Simulation summary

Al₂O₃ in non-crystalline form, reaction Al-O + NH3 → Al-NH2 + H-O of one molecule with one Al-O bond, for one 1.88 Å Al–O bond chosen for its low-energy transition state, attacked Al coordinated by 5 O, leaving O by 3 Al, Al–O–Al angles 94° and 131° to that bond | rev-vdW-DF2 on r2SCAN+rVV10 geometries (remark: barely checked against measurements; a learned potential made the glass; other bonds change too; probably about 0.2 eV too low, to judge by coupled cluster on molecules; the search is unsure in glasses with a metal; includes the molecule's move from another atom, where it may react more easily; the attacked bond doesn't fully break) | Ea (from the molecule's lowest state next to the bond): 1.26 eV